{"formula": "α-BeO", "case": "B replacing Be complexed with an O monovacancy, charge +1, atom: B with 3 O at 1.53 Å, part of the defect", "xc": "r2SCAN ΔSCF", "remark": "such values missed their lab check, which had only other elements", "ΔEB(B 1s) relative to B_Be (q = +1) [eV]": -1.95, "initial-state B 1s binding-energy shift with respect to the B_Be defect with charge +1 [eV]": -0.71, "final-state screening term in ΔEB(B 1s) relative to B_Be(q = +1) [eV]": -1.24}
{"formula": "c-BAs", "case": "As-on-B antisite complexed with a B monovacancy, charge -1, atom: B with 4 As at 2.05 to 2.08 Å, 3.4 Å from the defect", "xc": "PBEsol ΔSCF on r2SCAN geometries", "remark": "such values missed their lab check, which had only other elements; one k-point can split like atoms by about 0.3 eV", "ΔEB(B 1s) relative to the perfect crystal [eV]": -0.66}